First-principles data

Calculations on neutral V_{Ti} (next to 1 F and 5 O) in Ti4Pb2O9F2 in C2/m (34-atom cell, from the pure elements) with r2SCAN yield a defect formation energy of 15.06 eV.

Calculations on neutral V_{Sr} (10-fold site) in Sr2OPo in P4/nmm (32-atom cell, from the pure elements) with PBEsol yield a defect formation energy of 5.42 eV.

Calculations on neutral V_{Si} in titanium niobium silicide (Ti2NbSi2) in P4/mbm (30-atom cell, from the pure elements) with PBEsol yield a defect formation energy of 3.69 eV.

Calculations on neutral O_{i} in Zn6S5Se in C222 (24-atom cell, from the pure elements) with LDA (remark: doubtful: it includes the strain energy of another functional's geometry) yield a defect formation energy of -0.50 eV.

With LDA, we obtain for neutral V_{K} (site 1 of 2) in YK2SbS4 in P2/m (32-atom cell, from the pure elements) (remark: doubtful: it includes the strain energy of another functional's geometry) a defect formation energy of 3.00 eV.

With PBEsol, we obtain for a neutral Ba-on-Sr antisite in Ba2SrZn2Ga2 in R-3m (28-atom cell, from the pure elements) a defect formation energy of 0.27 eV.

With HSE06, we obtain for neutral V_{Al} (site 1 of 2) in gallium aluminum arsenide (Ga2AlAs3) in R3 (48-atom cell, from the pure elements) (remark: doubtful: it includes the strain energy of another functional's geometry) a defect formation energy of 4.85 eV.

Calculations on neutral V_{Bi} in barium calcium bismuth bromide (BaCaBiBr) in R-3m (32-atom cell, from the pure elements) with r2SCAN yield a defect formation energy of 4.07 eV.

With LDA, we obtain for neutral V_{O} in scandium oxide (Sc5O2) in P-1 (28-atom cell, Sc-rich) (remark: doubtful: it includes the strain energy of another functional's geometry) a defect formation energy of -0.09 eV.

With PBEsol, we obtain for neutral V_{Sr} (15-fold site) in Sr3PtSn3 intermetallic in P-1 (28-atom cell, from the pure elements) a defect formation energy of 2.89 eV.

Calculations on neutral V_{O} (site 2 of 3) in barium calcium hafnium oxide (BaCaHf2O6) in Imm2 (30-atom cell, from the pure elements) with r2SCAN yield a defect formation energy of 7.03 eV.

With MACE-MPA-0 (machine-learned potential), we obtain for a neutral Li interstitial in Ga4NAs3 in Amm2 (32-atom cell, from the pure elements) a defect formation energy of -1.02 eV.

Calculations on neutral Sr_{i} in strontium gallate in I-42d (28-atom cell, from the pure elements) with PBEsol yield a defect formation energy of 2.06 eV.

Calculations on neutral Mg_{Co} in magnesium ruthenium cobalt antimonide (Mg2RuCoSb2) in C2/c (24-atom cell, from the pure elements) with HSE06 (remark: doubtful: it includes the strain energy of another functional's geometry) yield a defect formation energy of -0.63 eV.

Calculations on neutral B_{i} in indium sulfide (In3S4) in P-1 (35-atom cell, In-rich) with PBEsol yield a defect formation energy of 1.69 eV.

With LDA, we obtain for neutral V_{Ag} in AgCu7 intermetallic in Cmmm (32-atom cell, Cu-rich) (remark: doubtful: it includes the strain energy of another functional's geometry) a defect formation energy of 1.85 eV.

Calculations on neutral V_{Al} in TaCu2Al intermetallic in P4mm (32-atom cell, from the pure elements) with r2SCAN yield a defect formation energy of 2.89 eV.

Calculations on neutral V_{Ba} (12-fold site) in barium ruthenium oxide (Ba3Ru2O7) in I4/mmm (24-atom cell, from the pure elements) with PBEsol (remark: doubtful) yield a defect formation energy of 5.79 eV.

With r²SCAN-L, we obtain for a neutral H interstitial in RuNiAl12 in Amm2 (28-atom cell, from the pure elements) (remark: doubtful: it includes the strain energy of another functional's geometry) a defect formation energy of 0.70 eV.

Calculations on neutral Vac_{W} (next to 5 S and 1 Se) in V2W2S7Se in Cm (24-atom cell, from the pure elements) with r²SCAN+D3(BJ) yield a defect formation energy of 5.83 eV.

With PBEsol, we obtain for neutral V_{Te} (site 5 of 5) in a sheet of Ga4In2Te5Se (36-atom cell, from the pure elements) a defect formation energy of 2.14 eV.

Calculations on neutral Mg_{Zn} (site 5 of 5) in Zn5MgS2Se4 in Cm (24-atom cell, from the pure elements) with PBEsol yield a defect formation energy of -0.98 eV.

With r2SCAN, we obtain for neutral V_{Sn} in silver tin fluoride (AgSnF6) in P-1 (32-atom cell, from the pure elements) a defect formation energy of 11.51 eV.

With r2SCAN, we obtain for neutral V_{Cl} in a sheet of cadmium dichloride (36-atom cell, Cl-rich) a defect formation energy of 3.70 eV.

With HSE06, we obtain for neutral Mg_{i} in Mg3RuRh2Sn3 intermetallic in P-62m (27-atom cell, from the pure elements) (remark: doubtful: it includes the strain energy of another functional's geometry) a defect formation energy of 1.48 eV.

With PBEsol, we obtain for neutral H_{i} in strontium orthogermanate in I4/mmm (35-atom cell, from the pure elements) a defect formation energy of 1.83 eV.

With r²SCAN+D3(BJ), we obtain for neutral V_{Zn} (site 2 of 2) in magnesium mercury zinc sulfide (MgHgZnS3) in P3m1 (48-atom cell, from the pure elements) a defect formation energy of 4.27 eV.

With HSE06, we obtain for neutral V_{Nb} in strontium pyroniobate in C2/m (33-atom cell, from the pure elements) a defect formation energy of 13.87 eV.

Calculations on a neutral In vacancy in FrInO2 in I-42d (32-atom cell, from the pure elements) with PBEsol yield a defect formation energy of 8.03 eV.

Calculations on neutral V_{Ge} in ScGeNbO6 in P42nm (36-atom cell, from the pure elements) with vdW-DF (remark: doubtful: it includes the strain energy of another functional's geometry) yield a defect formation energy of 9.17 eV.

Calculations on neutral V_{In} in AgIn2 intermetallic in Fm-3m (24-atom cell, In-rich) with PBEsol (remark: doubtful) yield a defect formation energy of 1.14 eV.

With SOGGA, we obtain for a neutral Mn interstitial in Ag2MnGeTe4 in I-42m (32-atom cell, from the pure elements) (remark: doubtful: it includes the strain energy of another functional's geometry) a defect formation energy of 0.81 eV.